Task: estimate the HSE06-D3//r2SCAN+rVV10 result for ZrCl4 on α-Al2O3(0001) after chlorination, with terminal Cl at 5.1/nm² and bridging OH at 5.1/nm² (adsorbed as the whole molecule, 0.73 per square nanometre) (remark: not checked against measurements).
Answer: adsorption energy (negative if bound) -0.55 eV

Task: estimate the DFT-r2SCAN result for Mn_Al substitutional defect at a 30° Shockley partial with Al core in cubic AlAs (F-43m, cubic) (Burgers vector 1/6⟨112⟩, line along ⟨110⟩, glide plane (111), core structure: glide set, with its core atoms paired along the line, one defect per 16.1 Å of line).
Answer: distance from Mn to its nearest atom (at the core, charge +1) 2.46 Å, Löwdin charge of Mn (at the core, charge +1) 1.10 e, Hirshfeld moment of Mn (at the core, charge +1) 4.47 μB, distance of its best site from the core's centre (charge +1) 0.6 Å and excess Voronoi volume of its best site in the clean core (charge +1) 0.9 %

Q: What does r2SCAN molecular dynamics give for the recoil ejection of GeCl2 from the surface of initially bare Ge(100), with buckled dimers (p(2×2)), then modified (added Cl: 12.5 per nm²) (kick along the outward normal to the group GeCl2 as a whole, which has 2 Ge-Ge bonds to the surface and whose Ge lies 1.46 Å below the highest atom, 1.28 nm² cell at 0 K) (remark: this method missed its lab check on differences between elements' cohesive energies; may be off, as the trajectory didn't conserve energy well; the threshold for a recoil of one of its atoms alone could be quite different)?
A: The threshold recoil energy is 3.22 eV and the ratio of the threshold recoil energy to the frozen-atom removal energy is 1.41.

Task: estimate the DFT-PBEsol result for a kink in the step along [011] on the (100) surface of Rh (Fm-3m) (unreconstructed, from the vicinal (29 -5 3) surface with kinks 10.7 Å apart and terraces 9.7 Å wide, for the Rh atom with 9 neighbours within 3.20 Å).
Answer: outward displacement from the bulk site (normal to the vicinal surface) 0.00 Å, mean change in its bond lengths from the bulk -0.6 % and centre of its occupied d states (relative to the Fermi level) -2.57 eV

Q: What does optB88-vdW on rev-vdW-DF2 geometries give for an ordered monolayer of the alcohol C10H5F17O (R-OH → RO* + H*, R = 1H,1H,2H,2H-perfluorodecyl, H* on a surface anion) on bare β-Ga2O3(010) (1.46 molecules per nm², 1 per cell) (remark: not checked against measurements; the uncoated surface has a lower, rebuilt form; includes a rearrangement of the surface)?
A: The reaction energy per molecule (from the uncoated surface and the gas, negative if favourable) is -3.70 eV.

Task: estimate the DFT-HSE06 result for Ta on Sc's site in cubic Sc2O3 (Ia-3) (on the 24d site with 6 O neighbours at a mean 2.12 Å) (remark: a charge may not be stable).
Answer: zero phonon line (hole capture at charge +1) 4.66 eV, relaxation energy (hole capture at charge +1) 1.03 eV, mean phonon energy (hole capture at charge +1) 82 meV, lower bound on the Huang Rhys factor (hole capture at charge +1) 12.6, classical barrier to nonradiative capture (hole capture at charge +1) 3.17 eV and emission peak if radiative (hole capture at charge +1) 3.62 eV

Task: estimate the rev-vdW-DF2 result for solid C10H14GeN2 (SMILES CC(C)(C)[N]1[Ge][NH]c2ccccc21) (molecular crystal, space group P-1, 16 formula units per primitive cell) (remark: this method missed its lab check on differences between like compounds; this functional's sublimation energies depend on the pseudopotentials).
Answer: static sublimation energy (no vibrations) 99.0 kJ/mol, sublimation enthalpy at 298 K (estimated as the static energy minus 2RT) 94.0 kJ/mol, energy to separate the crystal into unrelaxed molecules 99.9 kJ/mol and energy change of a free molecule on relaxing from its shape in the crystal -0.9 kJ/mol

Task: estimate the HSE06 on r2SCAN+rVV10 geometries result for monoclinic (P21/c) ZrO2 with Al on 12.5% of the cation sites and compensating vacancies on 3.12% of the O sites, with the dopants clustered on neighbouring sites (stress-free, Zr28Al4O62 cell) (remark: not checked against measurements).
Answer: theoretical band gap (counting any defect levels) 5.11 eV

Q: What does rev-vdW-DF2 give for the decomposition of surface-bound Al(CH3)2Cl to surface-bound Al(CH3)2 and Cl on Al-terminated RuAl(100) bearing an EtCp precoverage of 2.5 per nm² (A = 1.61 nm²) (remark: this method missed its lab check on clean surfaces' barriers; the saddle has no imaginary mode on a rigid slab; the layer rearranges into a higher form than its reference, and a lower one may exist; the search may have missed a lower arrangement of the layer)?
A: The activation barrier from the adsorbed reactant is 0.37 eV.

Q: What does optB88-vdW//rev-vdW-DF2 give for SiCH3 adsorbed on Si-terminated IrSi(011) (axes b < a < c) precovered with 12.7 Si per nm² (1.57 nm² cell) (remark: the same calculation in rev-vdW-DF2 missed its lab check on clean surfaces; the surface itself rearranges)?
A: The formation energy (against CH4(g), SiH4(g) and H2(g)) is -0.20 eV and the change in adsorption energy from the clean surface (positive if weaker) is 0.55 eV.

Q: What does harmonic transition-state theory on RPBE//rev-vdW-DF2 give for O loss from CO2* to give CO* and O* on the Si-terminated (112) facet of tetragonal-phase MoSi2 already covered by 12.1 O adatoms per nm² (A = 1.24 nm²) (remark: the surface itself rearranges; the layer rearranges into a higher form than its reference, and a lower one may exist; the layer has a lower arrangement that the search missed; the barrier may be too high, as the path starts above the reactants' lowest state; may include a further rebuilding of the surface; the reactant is unbound in this method, so this means little)?
A: The log10 of the forward rate constant in s⁻¹ (200 °C) is 6.6, the log10 of the forward rate constant in s⁻¹ (300 °C) is 8.2 and the log10 of the forward rate constant in s⁻¹ (400 °C) is 9.4.

Task: estimate the DFT-HSE06 result for the Zr_Hf-Y_Hf complex in polar orthorhombic HfO2 (Pca2_1, orthorhombic) (charge 0, spin 1/2, about C1 symmetry, nucleus: Hf with 7 O at 2.03 to 2.25 Å, 2.25 Å from the atom with the most spin) (remark: the electron may be partly the host's own; the isotropic part lacks core polarization).
Answer: isotropic ¹⁷⁷Hf hyperfine coupling a -9.23 MHz and axial ¹⁷⁷Hf hyperfine coupling b (A∥ = a + 2b) 0.29 MHz